Computed values

According to r²SCAN+rVV10, a neutral Sb atom on N's site in clean (10-10) surface of InN (1.61 nm² surface cell) (remark: this method missed its lab check) has a surface segregation energy referenced to layer 6, negative if favored of -3.60 eV, a 6th-to-2nd-layer segregation energy, negative when segregation is favoured of -1.34 eV and a ΔE(6→4), negative when favorable of -0.12 eV.